{"compound": "ScTiHf2Pd12", "space_group": "I4/mmm", "system": "uniaxial strain ε = -0.5% along [100]", "method": "DFT (PBEsol)", "D(E) averaged from about 0.4 eV below to about 0.4 eV above E_F [states/eV per atom]": 0.181, "strain energy [meV per atom]": 0.308, "σ (uniaxial, tension positive) [GPa]": -1.335}
{"compound": "RuCrSb2", "space_group": "Pmc2_1", "system": "90° spin spiral", "method": "AM05", "D(E) averaged from about 0.4 eV below to about 0.4 eV above E_F [states/eV per atom]": 0.678, "max. atomic spin moment m_s [μ_B]": 2.501}
{"compound": "Ba3TaTi2O9", "space_group": "P-3m1", "method": "SCAN", "D(E) averaged from about 0.4 eV below to about 0.4 eV above E_F [states/eV per atom]": 0.224}
{"compound": "Ru3CoCu6Al2", "space_group": "Cm", "system": "+4.5% strain along [010], no Poisson relaxation", "method": "DFT (PBEsol)", "D(E) averaged from about 0.4 eV below to about 0.4 eV above E_F [states/eV per atom]": 0.735, "spin polarization around the Fermi energy [%]": -21.68, "max. atomic spin moment m_s [μ_B]": 1.661, "σ (uniaxial, tension positive) [GPa]": 12.04}
{"compound": "ZrTi5O8", "space_group": "Cmmm", "method": "DFT (PBEsol)", "D(E) averaged from about 0.4 eV below to about 0.4 eV above E_F [states/eV per atom]": 0.385}
{"compound": "UAg2Si2", "space_group": "I4/mmm", "method": "r2SCAN meta-GGA", "D(E) averaged from about 0.4 eV below to about 0.4 eV above E_F [states/eV per atom]": 0.568, "max. atomic spin moment m_s [μ_B]": 2.517}
{"compound": "Nb6Au7", "space_group": "R-3m", "method": "r2SCAN meta-GGA", "D(E) averaged from about 0.4 eV below to about 0.4 eV above E_F [states/eV per atom]": 0.973}
{"compound": "MnB2", "space_group": "P6/mmm", "method": "r2SCAN meta-GGA", "D(E) averaged from about 0.4 eV below to about 0.4 eV above E_F [states/eV per atom]": 0.107, "max. atomic spin moment m_s [μ_B]": 2.958, "lab value": "ordered moment 2.6 μB (for Mn, 77 K)"}
{"compound": "VFeCoGa", "space_group": "P4_2/mmc", "method": "r2SCAN meta-GGA", "D(E) averaged from about 0.4 eV below to about 0.4 eV above E_F [states/eV per atom]": 0.382, "spin polarization around the Fermi energy [%]": 78.79, "max. atomic spin moment m_s [μ_B]": 1.079}
{"compound": "WAsS5", "space_group": "C2/c", "system": "on the lattice of WPS5", "method": "r2SCAN meta-GGA", "D(E) averaged from about 0.4 eV below to about 0.4 eV above E_F [states/eV per atom]": 0.377}
{"compound": "Nb3VAs4Te4", "space_group": "C2", "system": "at 6 GPa", "method": "r2SCAN meta-GGA", "D(E) averaged from about 0.4 eV below to about 0.4 eV above E_F [states/eV per atom]": 0.486, "spin polarization around the Fermi energy [%]": 28.81, "max. atomic spin moment m_s [μ_B]": 1.890}
{"compound": "In3N2Sb", "space_group": "P31m", "system": "+2% uniaxial strain along [0001]", "method": "HSE06 hybrid DFT", "D(E) averaged from about 0.4 eV below to about 0.4 eV above E_F [states/eV per atom]": 0.161}
{"compound": "Pd2B", "space_group": "I4/mcm", "method": "MS-B86bl", "D(E) averaged from about 0.4 eV below to about 0.4 eV above E_F [states/eV per atom]": 0.377}
{"compound": "Mn4Pt2Pd2CoNi3", "space_group": "I4mm", "method": "DFT (PBEsol)", "D(E) averaged from about 0.4 eV below to about 0.4 eV above E_F [states/eV per atom]": 1.079, "spin polarization around the Fermi energy [%]": -4.49, "max. atomic spin moment m_s [μ_B]": 3.623}
{"compound": "SrAg3", "space_group": "Pnma", "method": "DFT-LDA", "D(E) averaged from about 0.4 eV below to about 0.4 eV above E_F [states/eV per atom]": 0.389, "structural energy difference relative to the R-3m form [meV per atom]": -52.53}
{"compound": "Sn3Pt2Se10", "space_group": "P-3m1", "system": "+1% equibiaxial strain in (0001)", "method": "r2SCAN+D3(BJ)", "D(E) averaged from about 0.4 eV below to about 0.4 eV above E_F [states/eV per atom]": 0.113, "strain energy [meV per atom]": 2.190, "average in-plane stress (σ_xx + σ_yy)/2 (tensile > 0) [GPa]": 1.456}